{"formula": "tetragonal La-Rh-Au compound LaRhAu2", "sg": "I4/mmm", "xc": "PET-OMat-S (machine-learned potential)", "arithmetic mean of the Voigt and Reuss shear moduli [GPa]": 35.02, "polycrystalline Young's modulus (Hill) [GPa]": 95.28, "c11 [GPa]": 149.4, "c12 [GPa]": 125.7, "c13 [GPa]": 81.15, "c33 [GPa]": 155.0}
{"formula": "tetragonal CdSc2O4 (cadmium scandium oxide)", "sg": "P-42m", "xc": "SevenNet-l3i5 (machine-learned potential)", "average volume per atom [Å^3/atom]": 17.1}
{"formula": "cubic Cs2SrPbCl6 (cesium strontium lead chloride)", "sg": "Fm-3m", "xc": "PET-MAD-S 1.6+D3(BJ) (machine-learned potential)", "heat of formation [eV/atom]": -2.25}
{"formula": "Sn2SSe3", "sg": "P-3m1", "xc": "rVV10", "lowest zone-center optical phonon frequency (negative if imaginary) [cm⁻¹]": 52.36}